DFT results

Task: estimate the r²SCAN+rVV10 result for a top Sc atom (originally bonded to 6 F) carrying 1 I (the surface has 1 F fewer) on sixfold-coordinated site on ScF₃(100) (1.62 nm² slab cell).
Answer: Bader charge of the Sc atom 2.22 e, outward displacement of the Sc atom -0.34 Å, length of the Sc atom's shortest bond to the surface 2.01 Å and number of the Sc atom's remaining bonds to the surface 5